compound	space group	system	functional	mean atomic volume [Å³ per atom]
orthorhombic FeNi5	Cmmm	+4.5% [001] uniaxial strain	PET-OMat-S (machine-learned potential)	11.1